At the r2SCAN level, In3GaPSb3 in Pm, no. 6 shows a minimum distance from P to its nearest neighbors of 2.451 Å and a longest P–X distance (X = first-shell neighbor) of 2.666 Å.
According to r2SCAN, Cs3RbAu2P2 in Pm, no. 6 has a minimum distance from P to its nearest neighbors of 2.401 Å and a longest P–X distance (X = first-shell neighbor) of 2.401 Å.
According to r2SCAN, Rb2PdAsP in P2_1/m, no. 11 has a minimum distance from P to its nearest neighbors of 2.290 Å and a longest P–X distance (X = first-shell neighbor) of 2.404 Å.